Simulation summary

We ran MACE-MPA-0 (machine-learned potential) on a (001) slab of orthorhombic PbCaO3 (11.3 Å thick layer) and found that its surface formation energy is 0.9 J/m2.
We ran LDA on a (11-20) slab of Sr3SSe2 (space group P-3m1) (4.3 Å thick layer) (remark: doubtful: it includes the strain energy of another functional's geometry) and found that its surface formation energy is 0.8 J/m2.
We ran vdW-DF2 on a (001) slab of intermetallic Nb5Ru6Pd (space group Immm) (19.1 Å thick layer) (remark: doubtful: it includes the strain energy of another functional's geometry) and found that its surface formation energy is 1.9 J/m2.
We ran r²SCAN+D3(BJ)-ATM+SOC on a (001) slab of intermetallic Sr3ZnIn (space group Cmcm) (8.5 Å thick layer) (remark: doubtful: it includes the strain energy of another functional's geometry) and found that its surface formation energy is 0.6 J/m2.
When the (100) surface of FrTl2Cl3 (space group I4/mmm) (4.7 Å film) is calculated with PET-MAD-S 1.6 (machine-learned potential), the surface formation energy is 0.1 J/m2.
When a (111) slab of rubidium manganese iodide Rb2MnI6 (space group Fm-3m) (12.8 Å thick layer) is calculated with PBEsol, the surface formation energy is 0.1 J/m2.
When a (11-20) slab of Sc4GaC2Bi (space group P-6m2) (8.4 Å thick layer) is calculated with LDA (remark: doubtful: it includes the strain energy of another functional's geometry), the surface formation energy is 1.4 J/m2.
When a (100) slab of intermetallic Nb3Al2 (space group P4/mbm) (13.9 Å thick layer) is calculated with AM05 (remark: doubtful: it includes the strain energy of another functional's geometry), the surface formation energy is 2.7 J/m2.
When a (100) slab of InBa2O3Br (space group P4/nmm) (10.6 Å thick layer) is calculated with r²SCAN+D3(BJ)+SOC (remark: doubtful: it includes the strain energy of another functional's geometry), the surface formation energy is 0.9 J/m2.
We ran PET-OMat-S (machine-learned potential) on a (11-20) slab of europium aluminum germanide EuAl2Ge2 (space group P-3m1) (8.4 Å thick layer) and found that its surface formation energy is 0.8 J/m2.
We ran MACE-MPA-0 (machine-learned potential) on a (110) slab of intermetallic Zr5Ru4Cu (space group P4/mmm) (9.1 Å thick layer) and found that its surface formation energy is 1.7 J/m2.
When a (010) slab of tantalum nickel germanide TaNiGe (space group Pnma) (5.6 Å thick layer) is calculated with HSE06 (remark: doubtful: it includes the strain energy of another functional's geometry), the surface formation energy is 2.6 J/m2.